Cu2O3 (Fdd2) was studied in HSE06 + spin-orbit coupling, where its Seebeck coefficient S (undoped, DOS scattering, 900 K) equals -870 μV/K. Within r2SCAN+U, WP3O9 (Cc) is found to have an RMS atomic displacement (O, a axis, 298 K) of 0.111 Å, a square root of the b-axis mean-square displacement of O at 298 K of 0.125 Å and an rms displacement of O along c at 298 K of 0.117 Å. Within r²SCAN, CaY3Mg6 (P2_1/m) is found to have a TC of 49 K. A tin-for-hafnium substitution in baddeleyite-type HfO2 (optimal growth conditions for forming the defect) was studied in r2SCAN with HSE06 band edges (remark: further charges may be stable), where its E_form at the VBM (q = 0) equals 0.54 eV, its E_form at the VBM (q = -1) equals 5.23 eV and its E_form at the VBM (q = -2) equals 9.51 eV.